Simulation summary

According to r2SCAN+U+rVV10, CsCrGe2Br8 (P-3, No. 147) has an electron density of states mass of 3.1 m_e, an effective density of conduction states at 300 K of 1.4e+20 per cm³, a distance to the next conduction band of its spin of 0.14 eV, a distance to the conduction bottom of the other spin of 1.17 eV, a hole mass of 2.1 m_e and a hole density of states mass of 3.1 m_e. At the r2SCAN level, RbClO3 (R3m, No. 160) shows an electron density of states mass of 2.2 m_e, an effective density of conduction states at 300 K of 8.2e+19 per cm³, a distance to the next conduction band of 0.00 eV, a hole mass of 3.9 m_e, a hole density of states mass of 4.1 m_e and an effective density of valence states at 300 K of 2.1e+20 per cm³. At the r2SCAN+U level, Ca3Ti5O12 (C2/c, No. 15) shows an electron density of states mass of 7.0 m_e, an effective density of conduction states at 300 K of 4.7e+20 per cm³, a distance to the next conduction band of its spin of 0.00 eV, a hole density of states mass of 20 m_e, an effective density of valence states at 300 K of 2.2e+21 per cm³ and a distance to the next valence band of its spin of 0.00 eV. At the r2SCAN level, Sm2H4S (R-3m, No. 166) shows an electron density of states mass of 1.8 m_e, an effective density of conduction states at 300 K of 6e+19 per cm³, a distance to the next conduction band of 0.00 eV, a hole mass of 0.16 m_e, a hole density of states mass of 0.25 m_e and an effective density of valence states at 300 K of 3.2e+18 per cm³. According to r2SCAN+rVV10, CsZnScS3 (Cmcm) has an electron density of states mass of 3.0 m_e, an effective density of conduction states at 300 K of 1.3e+20 per cm³, a distance to the next conduction band of 0.09 eV, a hole mass of 0.77 m_e, a hole density of states mass of 1.4 m_e and an effective density of valence states at 300 K of 4e+19 per cm³. According to r2SCAN, CoGaSe3 (Pnma, No. 62) has an electron density of states mass of 2.4 m_e, an effective density of conduction states at 300 K of 9.3e+19 per cm³, a distance to the next conduction band of 0.00 eV, a hole mass of 2.8 m_e, a hole density of states mass of 6.3 m_e and an effective density of valence states at 300 K of 4e+20 per cm³. At the r2SCAN+rVV10 level, Li3Ho2YTe6 (C2/m, No. 12) shows an electron density of states mass of 1.1 m_e, an effective density of conduction states at 300 K of 2.8e+19 per cm³, a distance to the next conduction band of 0.39 eV, a hole mass of 0.59 m_e, a hole density of states mass of 1.8 m_e and an effective density of valence states at 300 K of 5.8e+19 per cm³. At the r2SCAN+rVV10 level, Tl2BaSe2 (R-3m, No. 166) shows an electron density of states mass of 1.8 m_e, an effective density of conduction states at 300 K of 5.9e+19 per cm³, a distance to the next conduction band of 0.57 eV, a hole mass of 0.40 m_e, a hole density of states mass of 0.38 m_e and an effective density of valence states at 300 K of 5.8e+18 per cm³. At the r2SCAN+rVV10 level, HBr phase III shows an electron density of states mass of 0.42 m_e, an effective density of conduction states at 300 K of 6.9e+18 per cm³, a distance to the next conduction band of 0.30 eV, a hole mass of 1.4 m_e, a hole density of states mass of 1.9 m_e and an effective density of valence states at 300 K of 6.8e+19 per cm³. At the r2SCAN+rVV10 level, ordered SrTe0.5S0.5 (P4/mmm, No. 123) shows an electron density of states mass of 0.49 m_e, an effective density of conduction states at 300 K of 8.6e+18 per cm³, a distance to the next conduction band of 0.00 eV, a hole mass of 0.67 m_e, a hole density of states mass of 1.1 m_e and an effective density of valence states at 300 K of 3e+19 per cm³. At the r2SCAN+U level, Na4LiCo3O8 (C2/m, No. 12) shows an electron density of states mass of 3.4 m_e, an effective density of conduction states at 300 K of 1.5e+20 per cm³, a distance to the next conduction band of its spin of 0.00 eV, a hole mass of 5.1 m_e, a hole density of states mass of 8.9 m_e and an effective density of valence states at 300 K of 6.7e+20 per cm³. At the r2SCAN+rVV10 level, Cs3PaSn2S6 (C2/m, No. 12) shows an electron density of states mass of 10 m_e, an effective density of conduction states at 300 K of 7.9e+20 per cm³, a distance to the next conduction band of 0.06 eV, a hole mass of 0.91 m_e, a hole density of states mass of 2.1 m_e and an effective density of valence states at 300 K of 7.8e+19 per cm³. According to r2SCAN, SrNdCuSe2S (Cmcm, No. 63) has an electron density of states mass of 0.65 m_e, an effective density of conduction states at 300 K of 1.3e+19 per cm³, a distance to the next conduction band of 0.39 eV, a hole mass of 1.1 m_e, a hole density of states mass of 1.5 m_e and an effective density of valence states at 300 K of 4.6e+19 per cm³. According to r2SCAN+rVV10, Cs2Ac2NpSe6 (C2/m, No. 12) has an electron density of states mass of 13 m_e, an effective density of conduction states at 300 K of 1.1e+21 per cm³, a distance to the next conduction band of its spin of 0.00 eV, a hole mass of 3.6 m_e, a hole density of states mass of 4.9 m_e and an effective density of valence states at 300 K of 2.7e+20 per cm³. According to r2SCAN, BiPaO4 (I41/amd, No. 141) has an electron density of states mass of 10 m_e, an effective density of conduction states at 300 K of 8e+20 per cm³, a distance to the next conduction band of 0.00 eV, a hole mass of 0.98 m_e, a hole density of states mass of 3.4 m_e and an effective density of valence states at 300 K of 1.6e+20 per cm³. According to r2SCAN+U, SrMn2F6 (C2/m, No. 12) has an electron density of states mass of 0.59 m_e, an effective density of conduction states at 300 K of 1.1e+19 per cm³, a distance to the next conduction band of its spin of 1.70 eV, a hole mass of 14 m_e, a hole density of states mass of 14 m_e and an effective density of valence states at 300 K of 1.4e+21 per cm³. At the r2SCAN+rVV10 level, CaTe2 (Pa-3, No. 205) shows an electron density of states mass of 7.9 m_e, an effective density of conduction states at 300 K of 5.6e+20 per cm³, a distance to the next conduction band of 0.00 eV, a hole mass of 1.3 m_e, a hole density of states mass of 6.6 m_e and an effective density of valence states at 300 K of 4.3e+20 per cm³. According to r2SCAN+rVV10, CsRbTl2Br8 (I-4, No. 82) has an electron density of states mass of 0.66 m_e, an effective density of conduction states at 300 K of 1.4e+19 per cm³, a distance to the next conduction band of 0.51 eV, a hole mass of 5.1 m_e, a hole density of states mass of 8.3 m_e and an effective density of valence states at 300 K of 6e+20 per cm³. At the r2SCAN+rVV10 level, RbTl2HoCl6 (R3, No. 146) shows an electron density of states mass of 2.8 m_e, an effective density of conduction states at 300 K of 1.2e+20 per cm³, a distance to the next conduction band of 0.26 eV, a hole mass of 3.9 m_e, a hole density of states mass of 3.7 m_e and an effective density of valence states at 300 K of 1.8e+20 per cm³. At the r2SCAN level, HoBi2O4I (P4/mmm, No. 123) shows an electron density of states mass of 0.25 m_e, an effective density of conduction states at 300 K of 3.2e+18 per cm³, a distance to the next conduction band of 1.73 eV, a hole mass of 0.75 m_e, a hole density of states mass of 3.3 m_e and an effective density of valence states at 300 K of 1.5e+20 per cm³. According to r2SCAN, BaGaH5 (P21) has an electron density of states mass of 1.2 m_e, an effective density of conduction states at 300 K of 3.5e+19 per cm³, a distance to the next conduction band of 0.53 eV, a hole mass of 1.1 m_e, a hole density of states mass of 1.1 m_e and an effective density of valence states at 300 K of 2.7e+19 per cm³. At the r2SCAN+rVV10 level, C28H30MnN6O8S2 (P-1, No. 2) shows an electron density of states mass of 7.1 m_e, an effective density of conduction states at 300 K of 4.8e+20 per cm³, a distance to the next conduction band of its spin of 1.23 eV, a distance to the conduction bottom of the other spin of 0.00 eV, a hole density of states mass of 11 m_e and an effective density of valence states at 300 K of 9.7e+20 per cm³. At the r2SCAN level, CuPd2F6 (P42/mnm) shows an electron density of states mass of 3.6 m_e, an effective density of conduction states at 300 K of 1.7e+20 per cm³, a distance to the next conduction band of its spin of 0.61 eV, a hole mass of 3.7 m_e, a hole density of states mass of 7.9 m_e and an effective density of valence states at 300 K of 5.6e+20 per cm³. According to r2SCAN+rVV10, CsRuCl6 (R-3m, No. 166) has an electron density of states mass of 22 m_e, an effective density of conduction states at 300 K of 2.6e+21 per cm³, a distance to the next conduction band of its spin of 0.02 eV, a hole mass of 2.0 m_e, a hole density of states mass of 2.1 m_e and an effective density of valence states at 300 K of 7.4e+19 per cm³. At the r2SCAN+U level, NiS3O9 (Cc, No. 9) shows an electron density of states mass of 6.0 m_e, an effective density of conduction states at 300 K of 3.7e+20 per cm³, a distance to the next conduction band of its spin of 0.04 eV, a hole mass of 6.4 m_e, a hole density of states mass of 6.1 m_e and an effective density of valence states at 300 K of 3.8e+20 per cm³. At the r2SCAN+rVV10 level, Ba4OS3 (Pmm2, No. 25) shows an electron density of states mass of 0.55 m_e, an effective density of conduction states at 300 K of 1e+19 per cm³, a distance to the next conduction band of 1.11 eV, a hole mass of 1.2 m_e, a hole density of states mass of 2.7 m_e and an effective density of valence states at 300 K of 1.1e+20 per cm³. At the r2SCAN level, Y2Ge2O7 (C2/m, No. 12) shows an electron density of states mass of 0.46 m_e, an effective density of conduction states at 300 K of 7.8e+18 per cm³, a distance to the next conduction band of 1.61 eV, a hole mass of 3.9 m_e, a hole density of states mass of 6.4 m_e and an effective density of valence states at 300 K of 4.1e+20 per cm³. At the r2SCAN+rVV10 level, Rb2La2PaSe6 (C2/m, No. 12) shows an electron density of states mass of 4.9 m_e, an effective density of conduction states at 300 K of 2.7e+20 per cm³, a distance to the next conduction band of its spin of 0.00 eV, a distance to the conduction bottom of the other spin of 0.12 eV, a hole density of states mass of 13 m_e and an effective density of valence states at 300 K of 1.2e+21 per cm³. At the r2SCAN level, KSeO2F (P21/m, No. 11) shows an electron density of states mass of 3.8 m_e, an effective density of conduction states at 300 K of 1.9e+20 per cm³, a distance to the next conduction band of 0.02 eV, a hole mass of 3.6 m_e, a hole density of states mass of 5.7 m_e and an effective density of valence states at 300 K of 3.5e+20 per cm³. At the r2SCAN+U level, RaCoO2Br (Cmcm, No. 63) shows an electron density of states mass of 4.8 m_e, an effective density of conduction states at 300 K of 2.6e+20 per cm³, a distance to the next conduction band of its spin of 0.48 eV, a hole mass of 6.9 m_e, a hole density of states mass of 12 m_e and an effective density of valence states at 300 K of 9.8e+20 per cm³. According to r2SCAN+rVV10, Tl2PdBr2Cl2 (Cmmm, No. 65) has an electron density of states mass of 0.94 m_e, an effective density of conduction states at 300 K of 2.3e+19 per cm³, a distance to the next conduction band of 2.80 eV, a hole mass of 0.55 m_e, a hole density of states mass of 0.54 m_e and an effective density of valence states at 300 K of 1e+19 per cm³. At the r2SCAN level, Li3PaV2S6 (C2/m, No. 12) shows an electron density of states mass of 34 m_e, an effective density of conduction states at 300 K of 5e+21 per cm³, a distance to the next conduction band of its spin of 0.08 eV, a hole mass of 12 m_e, a hole density of states mass of 19 m_e and an effective density of valence states at 300 K of 2e+21 per cm³.